DFT results

| compound | space group | functional | result |
|---|---|---|---|
| Sn(SO3)2 | P2_1/c, monoclinic | r2SCAN | specific heat capacity at constant volume cV (T = 298 K) 0.553 kJ/(kg K) |
| Na2SrMgBi2 | Pmc2_1, orthorhombic | r2SCAN+rVV10 | average volume per atom 30.7 Å3/atom |